DFT results

tetragonal Ca3LaPt4 in P4/mmm by r2SCAN -> states at Fermi level with spin-orbit coupling 0.31 per eV per atom, cohesive energy with spin-orbit coupling 4.79 eV/atom
YRe4Si2 in P42/mnm by r2SCAN -> states at Fermi level with spin-orbit coupling 0.48 per eV per atom
hexagonal ScHf2Zn6 in P6/mmm by r2SCAN -> states at Fermi level with spin-orbit coupling 0.51 per eV per atom, cohesive energy with spin-orbit coupling 3.09 eV/atom
rhombohedral Ca3Au4Sn in R-3m by r2SCAN -> states at Fermi level with spin-orbit coupling 0.43 per eV per atom
Ca3AuN in Pm-3m by r2SCAN -> states at Fermi level with spin-orbit coupling 0.38 per eV per atom
trigonal Li2LaAcSi2 in P-3m1 by r2SCAN -> states at Fermi level with spin-orbit coupling 0.10 per eV per atom
tetragonal La2IrGa8 in P4/mmm by r2SCAN -> states at Fermi level with spin-orbit coupling 0.34 per eV per atom
monoclinic Rh2SiSb in P21/m by r2SCAN -> states at Fermi level with spin-orbit coupling 0.17 per eV per atom
tetragonal Hf4WZn3 in P4/mmm by r2SCAN -> states at Fermi level with spin-orbit coupling 0.46 per eV per atom, cohesive energy with spin-orbit coupling 4.69 eV/atom
orthorhombic plutonium diantimonide in Cmce by r²SCAN+rVV10 -> states at Fermi level with spin-orbit coupling 0.52 per eV per atom
orthorhombic Hf2Fe2Al in Cmmm by r2SCAN -> states at Fermi level with spin-orbit coupling 0.58 per eV per atom, cohesive energy with spin-orbit coupling 5.13 eV/atom
monoclinic BiPtTe in P21/m by r²SCAN+rVV10 -> states at Fermi level with spin-orbit coupling 0.42 per eV per atom